First-principles data

Calculations on an In atom (bonded to 5 O; 3.44 Å from the defect) at interstitial H (charge -1; as H on metal; nearest metals In at 1.8 Å, In at 1.9 Å, In at 3.2 Å, In at 3.3 Å and In at 3.4 Å) in amorphous In₂O₃ with r²SCAN (remark: such values missed their lab check, which had only other elements; a learned potential made the glass; usually not the lowest form at this charge; includes a lasting rearrangement of the glass) yield a quadrupole coupling C_Q of ¹¹⁵In of -217 MHz and a field-gradient asymmetry η of 0.19. With LAK on r²SCAN geometries, we obtain for an In atom (bonded to 6 O at 2.14 to 2.39 Å) in a-InGaZnO (In:Ga:Zn = 3:1:2) (pristine, quenched model 6) (remark: such values missed their lab check, which had only other elements; a learned potential made the glass) a quadrupole coupling C_Q of ¹¹⁵In of 177 MHz. Calculations on an In atom (bonded to 6 O; 3.87 Å from the defect) at an O vacancy (charge +2; the missing O was bonded to 2 In and 1 Ga; nearest metals Ga at 2.5 Å, In at 2.5 Å, In at 2.6 Å, Ga at 2.7 Å and In at 3.4 Å) in amorphous In-Ga oxide (In:Ga = 1:1) with HSE06 on r²SCAN geometries (remark: such values missed their lab check, which had only other elements; a learned potential made the glass) yield a quadrupole coupling C_Q of ¹¹⁵In of 99 MHz. With HSE06 on r²SCAN geometries, we obtain for an In atom (bonded to 6 O; 3.28 Å from the defect) at an O vacancy holding one H (charge -1; as H on metal; the missing O was bonded to 2 In and 1 Ga; nearest metals In at 1.7 Å, In at 1.8 Å, In at 2.1 Å, In at 3.0 Å and In at 3.6 Å) in a-InGaZnO (In:Ga:Zn = 4:1:1) (remark: such values missed their lab check, which had only other elements; a learned potential made the glass; it may ionize in a larger cell; metals trap two of the electrons, and in HSE06 such forms are almost never as stable as charge +1; the sign means little, as η is near 1) a quadrupole coupling C_Q of ¹¹⁵In of 226 MHz.